{"formula": "gaseous W(NEt2)5", "xc": "PBE0-D3(BJ)", "min. d(W-N) (central atom–ligand) [angstrom]": 1.956, "longest W-N bond length, centre to ligand [angstrom]": 2.035, "intrinsic atomic orbital charge on the central W [e]": 1.47, "QTAIM charge on the central W [e]": 2.44}
{"formula": "one W atom on free-standing graphene with a divacancy whose 4 rim atoms are replaced by N and O in turn", "case": "at its deepest site", "xc": "r2SCAN+rVV10", "remark": "a lower state that displaces an atom of the sheet isn't counted", "shortest W–N interatomic distance [angstrom]": 2.05}